Calculations on Al on Si's site next to C on Si's site in 3C-SiC (F-43m) (3C polytype, charge 0, spin 1/2, about Cs symmetry, nucleus: C with 4 C at 1.59 to 1.69 Å, part of the defect, 1.59 Å from the atom with the most spin) with hybrid DFT (HSE06) yield a principal ¹³C hyperfine value (smallest in size) of -15.9 MHz, a principal ¹³C hyperfine value (middle in size) of -19.3 MHz, a principal ¹³C hyperfine value (largest in size) of -20.2 MHz and a core-polarization part of the isotropic ¹³C hyperfine coupling of 0.91 MHz.